Computed values

With DFT (PBEsol), we obtain for MgCdZn₂O₄ (Cm) a direction-averaged hole mass mh (harmonic mean) of 0.501 m_e.
Calculations on ordered AlSe₀.₇₅S₀.₂₅ (P3m1) with PBEsol+D3 yield a direction-averaged hole mass mh (harmonic mean) of 0.435 m_e.
In the lab, Sn (Fd-3m) shows a density of 5.8 g/cm³ (grey, cubic, 298 K) and a = 6.504 Å (diamond). With DFT (PBE), we obtain for diamond cubic Sn a density of 5.356 g/cc, an average nearest-neighbor distance ⟨dNN⟩ of 2.881 Å, a lattice constant a of 6.653 Å and a mean distance d_avg of the 4 nearest atoms from the Sn site of 2.881 Å.
With AM05, we obtain for Mg3Cd3S4Se2 (Cm) a direction-averaged hole mass mh (harmonic mean) of 0.497 m_e.